When the aqueous cleavage of the Si-O bond of Si(OH)2-O in the ring Si(OH)2O(SiH2O)4 (a cluster model of SiO2) by OH⁻ with N(CH3)4⁺ (3 extra explicit H2O, [preassociated etchant] = 1 M, associative mechanism) is calculated with r²SCAN-D4/SMD//B3LYP-D4 (remark: this method missed its lab check), the ΔG‡ at 25 °C (maximum rise in G from the reactants or any prior minimum) is 63.8 kJ mol⁻¹ and the log10(k_Eyring/s⁻¹) per bond at 25 °C with 1 mol/L pre-associated etchant is 1.6.
When the wet-etch step in which HF in water breaks the Ge-Si bond of the SiGe cluster model GeH2(SiH3)-SiH3 (microsolvated by 4 additional H2O, c(etchant) = 1 mol/L, direct path without an adduct) is calculated with ωB97M-V/SMD//B3LYP-D4 (remark: this method missed its lab check; ωB97M-V's barriers for Ge and SiGe are far above those from measured etch rates), the ΔG‡ at 25 °C (maximum rise in G from the reactants or any prior minimum) is 172.1 kJ mol⁻¹, the decadic logarithm of the Eyring–Polanyi rate per bond in s⁻¹ at 25 °C with etchant at 1 mol dm⁻³ is -17.4 and the base-10 logarithm of the second-order rate constant per bond in L/(mol·s) from the Eyring equation at 25 °C and infinite dilution is -17.4.
When Si–N bond cleavage by aqueous OH⁻ in the silicon nitride cluster model SiF3-NHSiH3 (no added explicit waters, c(etchant) = 1 mol dm⁻³, via an associative pathway) is calculated with ωB97M-V/C-PCM//B3LYP-D4 (remark: this method missed its lab check; with so few waters the barrier may be far off; ωB97M-V's Si-N barriers are far below those from measured etch rates), the ΔG‡ at 25 °C (maximum rise in G from the reactants or any prior minimum) is 121.8 kJ mol⁻¹ and the decadic logarithm of the Eyring–Polanyi rate per bond in s⁻¹ at 25 °C with etchant at 1 mol dm⁻³ is -8.6.
We ran ωB97M-V/SMD//B3LYP-D4 on aqueous-phase rupture of the Si–O linkage by the HF2⁻ ion in gallium silicate modeled as the cluster SiF3-OGa(OH)2(H2O) (1 M etchant, 3 more waters treated explicitly, associative channel) (remark: this method missed its lab check; the metal has fewer neighbors than in many solids, so may react far more easily than its film; the metal may hold too few waters; forms with a further bridge, which can be much lower, were left out) and found that its ΔG‡ at 25 °C (maximum rise in G from the reactants or any prior minimum) is 49.0 kJ mol⁻¹ and its decadic logarithm of the Eyring–Polanyi rate per bond in s⁻¹ at 25 °C with etchant at 1 mol dm⁻³ is 4.2.
When the aqueous cleavage of the Si-O bond of Si(CH3)2-O in the ring Si(CH3)2O(SiH2O) (a cluster model of a low-k organosilicate) by HF (3 further explicit waters, etchant at 1 mol/L, associative path) is calculated with DLPNO-CCSD(T)/CBS//B3LYP-D4 plus ωB97M-V/SMD solvation (remark: this method missed its lab check; a structure keeps a stray imaginary mode), the ΔG‡ at 25 °C (maximum rise in G from the reactants or any prior minimum) is 43.2 kJ mol⁻¹ and the decadic logarithm of the Eyring–Polanyi rate per bond in s⁻¹ at 25 °C with etchant at 1 mol dm⁻³ is 5.2.
We ran ωB97M-V/SMD//B3LYP-D4 on the wet-etch step in which H3PO4 in water breaks the Si-O bond of the SiO2 cluster model SiF3-OSiH3 (1 explicit waters beyond the reactants, c(etchant) = 1 mol/L, associative) (remark: this method missed its lab check) and found that its ΔG‡ at 25 °C (maximum rise in G from the reactants or any prior minimum) is 54.4 kJ mol⁻¹, its decadic logarithm of the Eyring–Polanyi rate per bond in s⁻¹ at 25 °C with etchant at 1 mol dm⁻³ is 3.3 and its base-10 logarithm of the second-order rate constant per bond in L/(mol·s) from the Eyring equation at 25 °C and infinite dilution is 3.3.
We ran PBE0-D3(BJ)/SMD//B3LYP-D4 on the wet-etch step in which aqueous OH⁻ breaks the In-P bond of the InP cluster model In(OH)2(H2O)-PH2 (no added explicit water, 1 mol L⁻¹ etchant, hydrolytic cleavage path) (remark: this method missed its lab check; the metal has fewer neighbors than in many solids, so may react far more easily than its film; the metal may hold too few waters; with so few waters the barrier may be far off; ωB97M-V's barriers on metals are below measured ones) and found that its ΔG‡ at 25 °C (maximum rise in G from the reactants or any prior minimum) is 104.2 kJ mol⁻¹ and its decadic logarithm of the Eyring–Polanyi rate per bond in s⁻¹ at 25 °C with etchant at 1 mol dm⁻³ is -5.5.
When the aqueous cleavage of the Si-Si bond of SiHF-Si on an edge of a ten-atom cage cut from silicon and capped with H, as on a (100) face (a cluster model of silicon) by acid hydrolysis with H3O⁺ (3 further explicit waters, etchant at 1 mol/L, an alternative to the lowest path found, direct path with no adduct) is calculated with ωB97M-V/SMD//B3LYP-D4 (remark: this method missed its lab check; probably too high, as the hydronium must stay beside the bond), the ΔG‡ at 25 °C (maximum rise in G from the reactants or any prior minimum) is 150.2 kJ mol⁻¹.
When solution-phase (water) cleavage of Si-H in cluster SiH2(GeH3)-H representing SiGe, by H2O aided by H3PO4 (microsolvated by 3 additional H2O, c(etchant) = 1 mol/L, direct path without an adduct) is calculated with PBE0-D3(BJ)/SMD//B3LYP-D4 (remark: this method missed its lab check), the ΔG‡ at 25 °C (maximum rise in G from the reactants or any prior minimum) is 126.6 kJ mol⁻¹ and the decadic logarithm of the Eyring–Polanyi rate per bond in s⁻¹ at 25 °C with etchant at 1 mol dm⁻³ is -9.4.
When the aqueous oxidation of the Si-Si bond of SiH(OH)-Si on an edge of a ten-atom cage cut from silicon and capped with H, as on a (100) face (a cluster model of silicon) by ClO⁻ (3 further explicit waters, etchant at 1 mol/L, multistep oxidation) is calculated with PBE0-D3(BJ)/SMD//B3LYP-D4 (remark: this method missed its lab check; only the oxidant's O transfer was searched, and its Cl transfer may be much faster), the ΔG‡ at 25 °C (maximum rise in G from the reactants or any prior minimum) is 42.1 kJ mol⁻¹ and the decadic logarithm of the Eyring–Polanyi rate per bond in s⁻¹ at 25 °C with etchant at 1 mol dm⁻³ is 5.4.
When Ge–Si bond cleavage in GeH(SiH3)(OH)-SiH3 (a cluster model of SiGe) by HF together with H3O⁺ in aqueous solution (3 extra explicit H2O, [preassociated etchant] = 1 M, direct route, no adduct) is calculated with r²SCAN-D4/SMD//B3LYP-D4 (remark: this method missed its lab check; ωB97M-V's barriers for Ge and SiGe are far above those from measured etch rates), the ΔG‡ at 25 °C (maximum rise in G from the reactants or any prior minimum) is 152.3 kJ mol⁻¹ and the log10(k_Eyring/s⁻¹) per bond at 25 °C with 1 mol/L pre-associated etchant is -13.9.
When the aqueous cleavage of the V-O bond of VO(OH)2-OVO(OH)2 (a cluster model of V2O5) by F⁻ (3 further explicit waters, etchant at 1 mol/L, an alternative to the lowest path found, a path on which the metal first binds the new group) is calculated with ωB97M-V/SMD//B3LYP-D4 (remark: this method missed its lab check; a structure keeps a stray imaginary mode; the metal has fewer neighbors than in many solids, so may react far more easily than its film; the metal may hold too few waters; ωB97M-V's barriers on metals are below measured ones; forms with a further bridge, which can be much lower, were left out), the ΔG‡ at 25 °C (maximum rise in G from the reactants or any prior minimum) is 41.7 kJ mol⁻¹.
When the aqueous cleavage of the Sc-O bond of Sc(OH)F(H2O)-OSc(OH)2(H2O) (a cluster model of Sc2O3) by HF (3 further explicit waters, etchant at 1 mol/L, a path on which the metal first binds the new group) is calculated with LC-ωPBE-D3(BJ)/SMD//B3LYP-D4 (remark: this method missed its lab check; the metal has fewer neighbors than in many solids, so may react far more easily than its film; the metal may hold too few waters; ωB97M-V's barriers on metals are below measured ones; forms with a further bridge, which can be much lower, were left out), the ΔG‡ at 25 °C (maximum rise in G from the reactants or any prior minimum) is 45.4 kJ mol⁻¹ and the decadic logarithm of the Eyring–Polanyi rate per bond in s⁻¹ at 25 °C with etchant at 1 mol dm⁻³ is 4.8.
We ran r²SCAN-D4/SMD//B3LYP-D4 on the cleavage of the Si–H bond in SiH(SiH3)F-H (Si cluster model) by aqueous OH⁻ (3 extra explicit H2O, [etchant] = 1 M, associative alternative to the lowest pathway found) (remark: this method missed its lab check; rough, as a constrained structure stands in for a saddle) and found that its ΔG‡ at 25 °C (maximum rise in G from the reactants or any prior minimum) is 31.2 kJ mol⁻¹.
When the wet-etch step in which HF in water breaks the Ga-As bond of the GaAs cluster model Ga(OH)2(H2O)-AsH2 (explicit solvation +1 H₂O, etchant 1 mol·L⁻¹, initial binding of the incoming group at the metal) is calculated with r²SCAN-D4/SMD//B3LYP-D4 (remark: this method missed its lab check; the metal has fewer neighbors than in many solids, so may react far more easily than its film; the metal may hold too few waters; ωB97M-V's barriers on metals are below measured ones), the ΔG‡ at 25 °C (maximum rise in G from the reactants or any prior minimum) is 62.9 kJ mol⁻¹ and the decadic logarithm of the Eyring–Polanyi rate per bond in s⁻¹ at 25 °C with etchant at 1 mol dm⁻³ is 1.8.
We ran r²SCAN-D4/SMD//B3LYP-D4 on the H2O2-induced oxidation in water of the In–As linkage in an In(OH)2(H2O)–AsH2 cluster representing InAs (multistep oxidation in 1 M etchant with 6 extra explicit solvent waters) (remark: this method missed its lab check; the metal has fewer neighbors than in many solids, so may react far more easily than its film; the metal may hold too few waters; ωB97M-V's barriers on metals are below measured ones) and found that its ΔG‡ at 25 °C (maximum rise in G from the reactants or any prior minimum) is 72.5 kJ mol⁻¹ and its decadic logarithm of the Eyring–Polanyi rate per bond in s⁻¹ at 25 °C with etchant at 1 mol dm⁻³ is 0.1.
When the aqueous cleavage of the B-O bond of B(OH)F-OSi(OH)3 (a cluster model of borosilicate glass) by HF with HCl (3 further explicit waters, etchant at 1 mol/L, its parts already together, associative path) is calculated with LC-ωPBE-D3(BJ)/SMD//B3LYP-D4 (remark: this method missed its lab check; rough, as its top isn't a saddle), the Gibbs energy of activation at 25 °C taken as the largest increase from the reactants or any preceding minimum on or off the reaction path is 40.3 kJ mol⁻¹ and the log10(k_Eyring/s⁻¹) per bond at 25 °C with 1 mol/L pre-associated etchant is 5.7.
We ran ωB97M-V/SMD//B3LYP-D4 on the Si(OH)3-Si(SiH3)2GeH3 SiGe cluster model with its Si-Si bond oxidized by HO2⁻ in aqueous solution (multistep oxidation in 1 M etchant with 3 extra explicit solvent waters) (remark: this method missed its lab check) and found that its ΔG‡ at 25 °C (maximum rise in G from the reactants or any prior minimum) is 40.0 kJ mol⁻¹, its decadic logarithm of the Eyring–Polanyi rate per bond in s⁻¹ at 25 °C with etchant at 1 mol dm⁻³ is 5.8 and its base-10 logarithm of the second-order rate constant per bond in L/(mol·s) from the Eyring equation at 25 °C and infinite dilution is 8.8.
We ran PBE0-D3(BJ)/SMD//B3LYP-D4 on Si-C scission of SiF3-CH2Cl by OH⁻ in water, modelling a low-k film before or after plasma exposure (1 M etchant, 3 more waters treated explicitly, associative channel) (remark: this method missed its lab check) and found that its ΔG‡ at 25 °C (maximum rise in G from the reactants or any prior minimum) is 123.9 kJ mol⁻¹ and its decadic logarithm of the Eyring–Polanyi rate per bond in s⁻¹ at 25 °C with etchant at 1 mol dm⁻³ is -8.9.
We ran r²SCAN-D4/SMD//B3LYP-D4 on NH3-induced Si-Cl cleavage in Si(SiH3)3-Cl (halogen-etched Si cluster model, aqueous) (1 M etchant, 3 more waters treated explicitly, associative channel) (remark: this method missed its lab check; rough, as its top isn't a saddle) and found that its ΔG‡ at 25 °C (maximum rise in G from the reactants or any prior minimum) is 45.1 kJ mol⁻¹ and its decadic logarithm of the Eyring–Polanyi rate per bond in s⁻¹ at 25 °C with etchant at 1 mol dm⁻³ is 4.9.
When TaO(OH)2–OTaO(OH)2 + H3O⁺(aq) (Ta–O acid hydrolysis, Ta2O5 cluster model) (6 extra explicit H2O, [etchant] = 1 M, hydrolysis pathway) is calculated with LC-ωPBE-D3(BJ)/SMD//B3LYP-D4 (remark: this method missed its lab check; the metal has fewer neighbors than in many solids, so may react far more easily than its film; the metal may hold too few waters; ωB97M-V's barriers on metals are below measured ones; forms with a further bridge, which can be much lower, were left out), the ΔG‡ at 25 °C (maximum rise in G from the reactants or any prior minimum) is 66.4 kJ mol⁻¹ and the decadic logarithm of the Eyring–Polanyi rate per bond in s⁻¹ at 25 °C with etchant at 1 mol dm⁻³ is 1.2.
When the aqueous cleavage of the Si-O bond of Si(SiH3)3-OH (a cluster model of silicon) by OH⁻ (1 M etchant, 3 more waters treated explicitly, associative channel) is calculated with r²SCAN-D4/SMD//B3LYP-D4 (remark: this method missed its lab check), the ΔG‡ at 25 °C (maximum rise in G from the reactants or any prior minimum) is 57.2 kJ mol⁻¹ and the decadic logarithm of the Eyring–Polanyi rate per bond in s⁻¹ at 25 °C with etchant at 1 mol dm⁻³ is 2.8.
When aqueous Si-N acid hydrolysis of Si(NH2)2(OH)-NHSiH3 (SiN cluster model) with H3O⁺ (2 extra explicit H2O, [etchant] = 1 M, associative alternative to the lowest pathway found) is calculated with PBE0-D3(BJ)/SMD//B3LYP-D4 (remark: this method missed its lab check; the vibrations don't confirm a saddle; ωB97M-V's Si-N barriers are far below those from measured etch rates), the ΔG‡ at 25 °C (maximum rise in G from the reactants or any prior minimum) is 69.7 kJ mol⁻¹.
When Ge(OH)–OGeOH + H3O⁺(aq) (Ge–O acid hydrolysis, GeO cluster model) (microsolvated by 3 additional waters, etchant at 1 mol L⁻¹, second alternative to the lowest-energy path found, associative mechanism) is calculated with PBE0-D3(BJ)/SMD//B3LYP-D4 (remark: this method missed its lab check), the ΔG‡ at 25 °C (maximum rise in G from the reactants or any prior minimum) is 37.0 kJ mol⁻¹.
When the aqueous oxidation of the Si-P bond of SiH2(OH)-PH2 (a cluster model of phosphorus-doped silicon) by peracetic acid with HF (3 extra waters included explicitly, relative to the preassociated etchant at 1 M, multistep oxidation path) is calculated with ωB97M-V/SMD//B3LYP-D4 (remark: this method missed its lab check; a lower path may exist), the ΔG‡ at 25 °C (maximum rise in G from the reactants or any prior minimum) is 89.7 kJ mol⁻¹ and the log10(k_Eyring/s⁻¹) per bond at 25 °C with 1 mol/L pre-associated etchant is -2.9.
We ran LC-ωPBE-D3(BJ)/SMD//B3LYP-D4 on Si-O bond scission in Si(CH3)2(OH)-OSi(OH)3 (low-k OSG cluster model) by aqueous HF in the presence of H3PO4 (microsolvated by 3 additional H2O, c(preassociated etchant) = 1 mol/L, competing associative path, not the lowest path found) (remark: this method missed its lab check) and found that its ΔG‡ at 25 °C (maximum rise in G from the reactants or any prior minimum) is 81.0 kJ mol⁻¹.
We ran r²SCAN-D4/SMD//B3LYP-D4 on the aqueous cleavage of the Zn-S bond of Zn(OH)(H2O)2-SH (a cluster model of ZnS) by H3PO4 (3 further explicit waters, etchant at 1 mol/L, an alternative to the lowest path found, a path on which the metal first binds the new group) (remark: this method missed its lab check; the metal has fewer neighbors than in many solids, so may react far more easily than its film; the metal may hold too few waters; ωB97M-V's barriers on metals are below measured ones) and found that its ΔG‡ at 25 °C (maximum rise in G from the reactants or any prior minimum) is 54.6 kJ mol⁻¹.
When the reaction in which H2O2 oxidizes the Si-Si bond of the silicon model cluster Si(SiH3)F2-SiH3 in water (multistep oxidation in 1 M etchant with 2 extra explicit solvent waters) is calculated with PBE0-D3(BJ)/SMD//B3LYP-D4 (remark: this method missed its lab check), the ΔG‡ at 25 °C (maximum rise in G from the reactants or any prior minimum) is 61.3 kJ mol⁻¹ and the decadic logarithm of the Eyring–Polanyi rate per bond in s⁻¹ at 25 °C with etchant at 1 mol dm⁻³ is 2.0.
When Si nitride Si-N scission by HF (Si(NH2)3-NH2 cluster, aqueous phase) (1 M etchant, 6 more waters treated explicitly, associative channel) is calculated with r²SCAN-D4/SMD//B3LYP-D4 (remark: this method missed its lab check; ωB97M-V's Si-N barriers are far below those from measured etch rates), the ΔG‡ at 25 °C (maximum rise in G from the reactants or any prior minimum) is 25.9 kJ mol⁻¹ and the decadic logarithm of the Eyring–Polanyi rate per bond in s⁻¹ at 25 °C with etchant at 1 mol dm⁻³ is 8.3.
We ran LC-ωPBE-D3(BJ)/SMD//B3LYP-D4 on the Si-Si bond scission of the silicon model cluster SiH3-SiH3 by F⁻ in water (1 M etchant, 4 more waters treated explicitly, associative channel) (remark: this method missed its lab check; rough, as its top isn't a saddle) and found that its ΔG‡ at 25 °C (maximum rise in G from the reactants or any prior minimum) is 104.7 kJ mol⁻¹ and its decadic logarithm of the Eyring–Polanyi rate per bond in s⁻¹ at 25 °C with etchant at 1 mol dm⁻³ is -5.5.
We ran ωB97M-V/C-PCM//B3LYP-D4 on the aqueous cleavage of the Si-Si bond of Si(SiH3)2F-SiH3 (a cluster model of silicon) by HF with H3O⁺ (3 further explicit waters, etchant at 1 mol/L, its parts already together, associative path) (remark: this method missed its lab check) and found that its ΔG‡ at 25 °C (maximum rise in G from the reactants or any prior minimum) is 152.7 kJ mol⁻¹ and its log10(k_Eyring/s⁻¹) per bond at 25 °C with 1 mol/L pre-associated etchant is -14.0.
We ran r²SCAN-D4/SMD//B3LYP-D4 on F⁻-induced cleavage of the Si-C bond of SiF3-C6H5 in water (cluster model of an as-deposited or plasma-treated low-k film) (1 M etchant, 3 more waters treated explicitly, associative channel) (remark: this method missed its lab check) and found that its ΔG‡ at 25 °C (maximum rise in G from the reactants or any prior minimum) is 98.3 kJ mol⁻¹ and its decadic logarithm of the Eyring–Polanyi rate per bond in s⁻¹ at 25 °C with etchant at 1 mol dm⁻³ is -4.4.